pristine (100) surface of TiN, Mo(C6H6)2 adsorbed, 1.16 nm² cell, gas at 10 Pa by transition-state theory on r²SCAN+rVV10 (remark: not checked against measurements; a structure isn't fully relaxed) → log10 of the equilibrium fractional coverage by the intact molecule at 250 °C, ignoring reactions -4.1
amorphous Si3N4 with 4.3 NH2 and 4.3 NH per nm², bis(ethylcyclopentadienyl)ruthenium adsorbed on a full inhibitor layer of acetylacetone (enol) (bound by Hacac + NH2* → C5H7O2* + NH3; 3.4 per nm²), 1.16 nm² cell, gas at 10 Pa by transition-state theory on r²SCAN+rVV10 (remark: not checked against measurements; one patch of a glass that a learned potential made; the slab has a lower form; with estimated vibrations) → log10 of the equilibrium fractional coverage by the intact molecule at 250 °C, ignoring reactions -7.8
amorphous MoO3 surface bearing 4.1 OH groups per square nanometer, a model of the native oxide on Mo metal, MoCl5 adsorbed on a full inhibitor layer of 3-hexyne (bound by hexyne + H* → C6H11*; 2.7 per nm²), 1.46 nm² cell, gas at 10 Pa by transition-state theory on rev-vdW-DF2//r²SCAN+rVV10 (remark: not checked against measurements; one patch of a glass that a learned potential made; with estimated vibrations) → log10 of the equilibrium fractional coverage by the intact molecule at 400 °C, ignoring reactions -10.1
disordered RuO2 on Ru(0001) with an OH density of 3.8 nm⁻² (ruthenium native-oxide model), tricarbonyl(trimethylenemethane)ruthenium adsorbed on a full inhibitor layer of butanethiol (bound by BuSH + OH* → C4H9S* + H2O; 3.8 per nm²), 1.57 nm² cell, gas at 10 Pa by transition-state theory on r²SCAN+rVV10 (remark: not checked against measurements; one patch of a glass that a learned potential made; with estimated vibrations) → log10 of the equilibrium fractional coverage by the intact molecule at 250 °C, ignoring reactions -8.3
clean Cu(111) surface, tetrakis(dimethylamido)hafnium adsorbed on a full inhibitor layer of ethanethiol (bound by EtSH → C2H5S* + ½ H2; 6.1 per nm²), 1.48 nm² cell, gas at 10 Pa by transition-state theory on r²SCAN+rVV10 (remark: not checked against measurements; with estimated vibrations) → log10 of the equilibrium fractional coverage by the intact molecule at 250 °C, ignoring reactions -11.2
a-HfO2 slab with 6.7 surface OH per nm², tetrakis(ethylmethylamido)hafnium adsorbed on a full inhibitor layer of bis(dimethylamino)dimethylsilane (bound by SiMe2(NMe2)2 + H* → SiC4H12N* + C2H7N; 1.7 per nm²), less one molecule per cell,, 1.19 nm² cell, gas at 10 Pa by transition-state theory on optB88-vdW//r²SCAN+rVV10 (remark: not checked against measurements; crowded by its periodic images; one patch of a glass that a learned potential made; with estimated vibrations) → log10 of the equilibrium fractional coverage by the intact molecule at 250 °C, ignoring reactions -0.2
clean Ru(0001) surface, H2O adsorbed on a full inhibitor layer of acetic acid (bound by AcOH → C2H3O2* + ½ H2; 7.6 per nm²), 1.57 nm² cell, gas at 10 Pa by transition-state theory on r²SCAN+rVV10 (remark: this method missed its lab check on layers' densities and losses; includes a rearrangement of the surface) → log10 of the equilibrium fractional coverage by the intact molecule at 250 °C, ignoring reactions -6.6
model SiOCH: methylated a-SiO2, 2.8 Si-CH3 nm⁻², 1.4 OH nm⁻², MoO2Br2 adsorbed, 1.45 nm² cell, gas at 10 Pa by transition-state theory on HSE06-D3(BJ)//r²SCAN+rVV10 (remark: not checked against measurements; one patch of a glass that a learned potential made; the slab may have a lower form) → log10 of the equilibrium fractional coverage by the intact molecule at 250 °C, ignoring reactions -5.3